DFT results

- WIrCo₂ (space group Cmcm, #63), (010) facet, 8.9 Å slab: r2SCAN+rVV10 work function 5.1 eV
- Pt₅Pd (space group P4/mmm, #123), (110) facet, 3.9 Å slab: r2SCAN work function 5.6 eV
- WCo₂Pt (space group I4̄m2, #119), (100) facet, 5.5 Å slab: PBEsol work function 5.0 eV
- ThPt₂ (space group I4/mmm, #139), (001) facet, 14.3 Å slab: SOGGA work function 3.6 eV
- Nb5VW4 (space group P4/mmm), (101) surface, 12.5 Å film: rev-vdW-DF2 work function 4.0 eV
- Mg3Y3AgZn2 (space group P-62m), (10-10) surface, 19.4 Å film: OFR2 work function 3.1 eV
- WSeTe (space group C2/m, #12), 2D form, 4L: rVV10 work function 4.7 eV
- Ca2Cu2Ga (space group C2/c), (010) surface, 5.6 Å film: PBEsol work function 2.9 eV
- Ti₄C₃Bi (space group R3̄m, #166), (112̄0) facet, 7.9 Å slab: r2SCAN+SOC work function 3.7 eV
- Au₃GaSn (space group P2₁/m, #11), (100) facet, 10.9 Å slab: AM05 work function 4.4 eV
- Pt₆NiZn₂ (space group Fmmm, #69), (001) facet, 11.7 Å slab: HSE06 work function 5.3 eV
- MgZrRhIn (space group F4̄3m, #216), (110) facet, 9.3 Å slab: sX-LDA (remark: doubtful) work function 3.9 eV
- LuCrO4 (space group I41/amd), (110) surface, 4.9 Å film: PBEsol work function 5.1 eV
- Mg3PtPd (space group Cmcm), (001) surface, 9.1 Å film: r2SCAN+SOC work function 4.2 eV
- Ti₃CN₂ (space group P4/nmm, #129), (100) facet, 6.0 Å slab: HSE12s work function 3.3 eV
- SrPt₂ZnGe, (100) slab, thickness: approx. 9 Å, indexing: ordered cell: HSE06 work function 3.7 eV
- LaYP₂ (space group R3̄m, #166), (112̄0) facet, 10.2 Å slab: vdW-DF-C09 work function 3.4 eV
- AuAg₃ (space group Cmcm, #63), (001) facet, 7.1 Å slab: TM (remark: doubtful: the k-mesh, or the interpolation on it, may be too coarse) work function 4.8 eV
- V₈Au (space group I4/mmm, #139), (100) facet, 13.3 Å slab: HSE06 (remark: doubtful: a missing or small moment may come from starting with too little spin, or none) work function 3.8 eV
- NbPd7 (space group I4/mmm), (100) surface, 5.9 Å film: r2SCAN work function 4.7 eV
- aluminum diboride, (101̄1) slab, film thickness ~10 Å: PBEsol work function 4.4 eV
- PdAu₂Sn₄ (space group C2/m, #12), (110) facet, 11.7 Å slab: r2SCAN work function 4.4 eV
- CrIr₄, (110) slab, ≈8-Å-thick layer, film plane {210} in the underlying cubic frame, outermost Ir exchanged for Ni: PBEsol work function 4.9 eV
- NbMoS₂Se₂ (space group Cm, #8), 2D form, 2L: rVV10 (remark: doubtful) work function 5.6 eV
- ordered MoSSe₀.₅Te₀.₅, Sb_S (site 1 of 2) in a sheet, site fraction 1/12: r2SCAN (remark: doubtful) work function 5.1 eV
- Tl₂HgSiTe₄ (space group I4̄2m, #121), (001) facet, 17.5 Å slab: r2SCAN work function 5.2 eV
- Ba₂Mg₆In (space group C2/m, #12), (100) facet, 21.2 Å slab: optB88-vdW work function 2.7 eV
- Co₃PtPd₂ (space group C2/m, #12), (100) facet, 21.9 Å slab: r2SCAN+rVV10 work function 4.7 eV
- SrRh2As2 (space group I4/mmm), (100) surface, 8.1 Å film: HSE06 work function 4.0 eV
- hafnium disilicide (space group P6₂22, #180), (112̄0) facet, 10.6 Å slab: PBEsol work function 3.6 eV [lab value: HfSi2 (Cmcm): work function 4.51 eV (298 K)]
- CeCu₂Si₂ (space group I4/mmm, #139), (100) facet, 6.0 Å slab: PBEsol work function 4.0 eV
- dititanium carbide (space group Pnma, #62), (100) facet, 19.8 Å slab: r2SCAN work function 2.6 eV